Simulation summary

At the r2SCAN+rVV10 with HSE06 band edges level, S on In's site in BiInS3 (space group Pnma) shows a no-phonon line energy for hole trapping by the defect in charge state 0 of 1.35 eV, a lattice relaxation energy for hole capture by the 0 charge state of 0.79 eV, a mean energy of the phonons coupled to hole capture by a centre of charge 0 of 14 meV, a S (Huang–Rhys, lower bound) for h⁺ capture at q = 0 of 54.7, a classical hole capture barrier from the configuration coordinate diagram (initial charge 0) of 0.10 eV and a peak photon energy emitted if hole capture by the 0 charge state is radiative of 0.56 eV.